Computed values

When CsCaIBr2 (P4/mmm) is calculated with DFT (PBE), the magnetic moment is 0.00 μB per atom.
When LaRhTe (F4̄3m) is calculated with r2SCAN meta-GGA, the magnetic moment is 0.00 μB per atom.
When K₂Be₃Se₄ (C222) is calculated with DFT (PBE), the magnetic moment is 0.00 μB per atom.
We ran HSE06 hybrid DFT on Li2CuAs (P63/mmc) and found that its magnetic moment is 0.00 μB per atom.
We ran r²SCAN+rVV10 on AlCl3 (P21/c) and found that its magnetic moment is 0.00 μB per atom.
When C11b HfPd₂ is calculated with DFT (PBE), the magnetic moment is 0.00 μB per atom.
When Zr₅Sb₃As (P6₃/mcm) is calculated with r2SCAN meta-GGA, the magnetic moment is 0.00 μB per atom.
When Cs₃Na₂Os₂O₁₁ (P1) is calculated with r2SCAN meta-GGA (remark: the magnetic order is undecided), the magnetic moment is 0.06 μB per atom.
When NaInSi₂O₆ (C2/c) is calculated with DFT (PBE), the magnetic moment is 0.00 μB per atom.
When Tl₂Cu₂HfTe₄ (Ibam) is calculated with r²SCAN+rVV10, the magnetic moment is 0.00 μB per atom.
We ran r²SCAN+U on Mg₃Fe₂O₅ (Cm) (remark: the magnetic order is undecided) and found that its magnetic moment is 0.05 μB per atom.
When Sc₂BeGa (Fm3̄m) is calculated with r2SCAN meta-GGA, the magnetic moment is 0.00 μB per atom.
When MnGa₂ (P4/mmm) is calculated with DFT (PBE), the magnetic moment is 0.00 μB per atom.
We ran r²SCAN+rVV10 on tetragonal lanthanum oxide chloride and found that its magnetic moment is 0.00 μB per atom.
When BaCaMg₄P₄ (P3̄m1) is calculated with r2SCAN meta-GGA, the magnetic moment is 0.00 μB per atom.
When Sn(OH)Br (C2/m) is calculated with r²SCAN+rVV10, the magnetic moment is 0.00 μB per atom.
We ran r²SCAN+rVV10 on LiZnAuS2 (Pccm) and found that its magnetic moment is 0.00 μB per atom.
We ran r²SCAN+U on lead manganese tungstate (R3) and found that its magnetic moment is 0.00 μB per atom.
When Fr₄RbAu₅ (P4/m) is calculated with HSEsol, the magnetic moment is 0.00 μB per atom.
We ran HSEsol on NaGa₃Te₅ (P1) and found that its magnetic moment is 0.00 μB per atom.
When polonium(IV) iodide (C2/c) is calculated with r²SCAN+rVV10, the magnetic moment is 0.00 μB per atom.
When permanganate of potash (I4₁/a) is calculated with DFT (PBE), the magnetic moment is 0.00 μB per atom.
When defect chalcopyrite cadmium aluminum sulfide is calculated with r²SCANh, the magnetic moment is 0.00 μB per atom.
We ran r2SCAN meta-GGA on KNiO (I4/mmm) and found that its magnetic moment is 0.33 μB per atom.